First-principles data

Calculations on N on O's site near the interface of amorphous SiO2 on amorphous InGaZnO4 (0.3 Å into the amorphous SiO2 from interface 1, at a site bonded to 1 In + 1 Si + 1 Zn) with HISS (remark: one site in one model; shallow levels aren't counted; includes a wider rearrangement of the stack; a more oxidized form may be more stable; its depth differs with its charge) yield an energetically favored charge state with the Fermi level at the top of the valence band of amorphous InGaZnO$_{4}$ of 5 e and a stable charge q with the Fermi energy at the amorphous InGaZnO$_{4}$ conduction-band edge of -1 e.
Calculations on Si_Hf + H near the interface of amorphous HfO$_{2}$ on amorphous InGaZnO$_{4}$ (within non-crystalline HfO$_{2}$, 2.6 Å from interface no. 1) with HISS (remark: one site in one model; shallow levels aren't counted; includes a wider rearrangement of the stack; its depth differs with its charge) yield an energetically favored charge state with the Fermi level at the top of the valence band of amorphous InGaZnO$_{4}$ of 3 e and a stable charge q with the Fermi energy at the amorphous InGaZnO$_{4}$ conduction-band edge of 1 e.
With HISS, we obtain for F_i near the a-Al$_{2}$O$_{3}$/a-InGaZnO$_{4}$ interface (6.3 Å into amorphous InGaZnO$_{4}$ from interface 2, bonded to 2 In at charge +1 and to 2 In + 1 Zn at charge -1) (remark: one site in one model; shallow levels aren't counted; includes a wider rearrangement of the stack; the defect moves or rebonds away from this site; its depth differs with its charge) an energetically favored charge state with the Fermi level at the top of the valence band of amorphous InGaZnO$_{4}$ of 1 e and a stable charge q with the Fermi energy at the amorphous InGaZnO$_{4}$ conduction-band edge of -1 e.